First-principles data

- reaction SbH₂I(g) + e⁻ → SbHI(g) + H⁻(g): r2SCAN-D4//ωB97X-D3(BJ) (remark: not checked against measurements) thermochemical threshold Eth(0 K) 1.90 eV
- reaction GaHBr(g) + e⁻ → GaBr(g) + H⁻(g): ωB97M-V//ωB97X-D3(BJ) (remark: not checked against measurements) thermochemical threshold Eth(0 K) 0.19 eV
- gas-phase ion-pair formation e⁻ + GeH2(OMe)2 → GeH(OMe)2⁺ + H⁻ + e⁻: PBE0-D3(BJ)//ωB97X-D3(BJ) (remark: not checked against measurements) thermochemical threshold Eth(0 K) 9.85 eV
- electron-induced dipolar dissociation of gaseous CHF₂Br into Br⁻ and CHF₂⁺: ωB97M-V//ωB97X-D3(BJ) (remark: not checked against measurements) thermochemical threshold Eth(0 K) 8.28 eV
- the gas-phase dissociative ionization e⁻ + Ru(EtCp)Me(CO) → RuMe(CO)⁺ + EtCp + 2 e⁻: PBE0-D3(BJ)//ωB97X-D3(BJ) (remark: not checked against measurements) thermochemical threshold Eth(0 K) 11.15 eV
- the gas-phase dissociative ionization e⁻ + Ga(O)Me → GaMe⁺ + O + 2 e⁻: PBE0-D3(BJ)//ωB97X-D3(BJ) (remark: not checked against measurements) thermochemical threshold Eth(0 K) 11.98 eV
- gas-phase dissociative ionization e⁻ + Rh(chd) → Rh⁺ + chd + 2 e⁻, chd: 1,3-cyclohexadiene: CCSD(T)//ωB97X-D3(BJ) (remark: not checked against measurements; a large triples correction; an atom's spin-orbit lowering may be too small) thermochemical threshold Eth(0 K) 9.56 eV
- the gas-phase dissociative electron attachment e⁻ + ZnEt2(SMe2) → ZnEt(SMe2)⁻ (as loosely held pieces) + C2H5: PBE0-D3(BJ)//ωB97X-D3(BJ) (remark: not checked against measurements) thermochemical threshold Eth(0 K) 2.00 eV
- gas-phase ion-pair formation e⁻ + GeH2(vinyl) → GeH(vinyl)⁺ (rearranged) + H⁻ + e⁻: B2GP-PLYP-D3(BJ)//ωB97X-D3(BJ) (remark: not checked against measurements) thermochemical threshold Eth(0 K) 9.04 eV
- the gas-phase dissociative ionization e⁻ + InFCl → InCl + F⁺ + 2 e⁻: ωB97M-V//ωB97X-D3(BJ) (remark: not checked against measurements) thermochemical threshold Eth(0 K) 20.13 eV
- gas-phase dissociative ionization e⁻ + Co(acac) → Co + acac⁺ (rearranged) + 2 e⁻, acac: acetylacetonato: B2GP-PLYP-D3(BJ)//ωB97X-D3(BJ) (remark: not checked against measurements; spin-contaminated; an electronic state is unsure) thermochemical threshold Eth(0 K) 11.59 eV
- gas-phase dissociative electron attachment e⁻ + EtCOMe → CH3CHC(O)CH3 + H⁻, parent molecule: 2-butanone: PBE0-D3(BJ)//ωB97X-D3(BJ) (remark: not checked against measurements) thermochemical threshold Eth(0 K) 3.07 eV
- the gas-phase dissociative ionization e⁻ + Hf(iPr)Cl3 → HfCl3⁺ + iPr + 2 e⁻: ωB97M-V//ωB97X-D3(BJ) (remark: not checked against measurements) thermochemical threshold Eth(0 K) 10.82 eV
- gas-phase dissociative electron attachment e⁻ + LaH(OMe)2 → La(OMe)2⁻ + H: PBE0-D3(BJ)//ωB97X-D3(BJ) (remark: not checked against measurements) thermochemical threshold Eth(0 K) 2.08 eV
- gas-phase dissociative electron attachment e⁻ + IrCp(CO)(NMe3) → IrCp(NMe3)⁻ (rearranged) + CO: PBE0-D3(BJ)//ωB97X-D3(BJ) (remark: not checked against measurements) thermochemical threshold Eth(0 K) 2.86 eV
- gas-phase EI fragmentation pathway TiHCl₂ + e⁻ → TiHCl + Cl⁺ + 2e⁻: ωB97M-V//ωB97X-D3(BJ) (remark: not checked against measurements) thermochemical threshold Eth(0 K) 17.57 eV
- dissociative electron capture by gaseous CFBrI to give CFBr⁻ and atomic iodine: PBE0-D3(BJ)//ωB97X-D3(BJ) (remark: not checked against measurements) thermochemical threshold Eth(0 K) 0.16 eV
- gas-phase ion-pair formation e⁻ + W(iPr)Cl5 → WCl5⁻ + iPr⁺ + e⁻: PBE0-D3(BJ)//ωB97X-D3(BJ) (remark: not checked against measurements) thermochemical threshold Eth(0 K) 4.83 eV
- the gas-phase dissociative electron attachment e⁻ + SiF(OMe)3 → Si(OMe)3 + F⁻: B2GP-PLYP-D3(BJ)//ωB97X-D3(BJ) (remark: not checked against measurements) thermochemical threshold Eth(0 K) 3.65 eV
- gas-phase ion-pair formation e⁻ + LaCl3(SMe2) → LaCl3⁻ + Me2S⁺ + e⁻: B2GP-PLYP-D3(BJ)//ωB97X-D3(BJ) (remark: not checked against measurements) thermochemical threshold Eth(0 K) 8.29 eV
- electron-induced dipolar dissociation of gaseous SnH₃F into F⁻ and SnH₃⁺: CCSD(T)//ωB97X-D3(BJ) (remark: not checked against measurements) thermochemical threshold Eth(0 K) 9.33 eV
- the gas-phase ion-pair formation e⁻ + Ir(hfac)(cod) → Ir(hfac)⁻ + cod⁺ + e⁻, cod: 1,5-cyclooctadiene, hfac: hexafluoroacetylacetonato: ωB97M-V//ωB97X-D3(BJ) (remark: not checked against measurements; the double hybrid and the other functionals disagree; spin-contaminated) thermochemical threshold Eth(0 K) 11.88 eV
- gas-phase DEA pathway of SiH₃OO with O₂⁻ as the ionic fragment and SiH₃ as the neutral fragment, parent molecule: silylperoxyl radical: r2SCAN-D4//ωB97X-D3(BJ) (remark: not checked against measurements) thermochemical threshold Eth(0 K) 1.60 eV
- gas-phase electron-impact dissociative ionization e + SnO₂ → SnO⁺ + O + 2e: CCSD(T)//ωB97X-D3(BJ) (remark: not checked against measurements; a large triples correction) thermochemical threshold Eth(0 K) 12.22 eV
- reaction ZrF₃(g) + e⁻ → ZrF₂(g) + F⁻(g): CCSD(T)//ωB97X-D3(BJ) (remark: not checked against measurements; a ground state's spin is unsure) thermochemical threshold Eth(0 K) 3.63 eV
- gas-phase dissociative ionization e⁻ + YMe3 → YMe2 + CH3⁺ + 2 e⁻: PBE0-D3(BJ)//ωB97X-D3(BJ) (remark: not checked against measurements) thermochemical threshold Eth(0 K) 12.68 eV
- gas-phase EI fragmentation C(OH) + e⁻ → [OH]⁺ + C + 2e⁻: CCSD(T)//ωB97X-D3(BJ) (remark: not checked against measurements) thermochemical threshold Eth(0 K) 18.36 eV
- reaction GeF₂(OH)₂(g) + e⁻ → GeF(OH)₂(g) + F⁻(g): PBE0-D3(BJ)//ωB97X-D3(BJ) (remark: not checked against measurements) thermochemical threshold Eth(0 K) 2.00 eV
- reaction CrO₂(OH)₂(g) + e⁻ → CrO(OH)₂(g) + O⁻(g): PBE0-D3(BJ)//ωB97X-D3(BJ) (remark: not checked against measurements; the double hybrid and the other functionals disagree) thermochemical threshold Eth(0 K) 2.64 eV
- the gas-phase dissociative ionization e⁻ + Ir(CO)4 → Ir(CO)3⁺ + CO + 2 e⁻: B2GP-PLYP-D3(BJ)//ωB97X-D3(BJ) (remark: not checked against measurements) thermochemical threshold Eth(0 K) 9.18 eV
- gas-phase ion-pair formation e⁻ + HfCp(NMe2)3 → HfCp(NMe2)2⁺ + NMe2⁻ + e⁻: ωB97M-V//ωB97X-D3(BJ) (remark: not checked against measurements) thermochemical threshold Eth(0 K) 8.67 eV
- the gas-phase dissociative ionization e⁻ + Si(CF3)Cl3 → SiCl3 + CF3⁺ + 2 e⁻: r2SCAN-D4//ωB97X-D3(BJ) (remark: not checked against measurements) thermochemical threshold Eth(0 K) 12.41 eV